Simulation summary

monoclinic La4Cd4SiGe3 [C2] by DFT (PBEsol) -> formation energy from the elements -0.55 eV/atom
GdRhGa [P-62m] by MACE-MPA-0 (machine-learned potential) -> formation energy from the elements -0.87 eV/atom